{"formula": "tausonite (SrTiO3)", "case": "W substituting for Sr", "xc": "r2SCAN", "Bader charge of the W atom (defect charge +4) [e]": 3.10, "Bader charge of the W atom (defect charge +2) [e]": 2.36}
{"formula": "2H-MoS2", "sg": "P63/mmc", "case": "interstitial W", "xc": "r2SCAN+rVV10", "Bader charge of the W atom (defect charge +3) [e]": 1.58, "Bader charge of the W atom (defect charge -2) [e]": 1.11}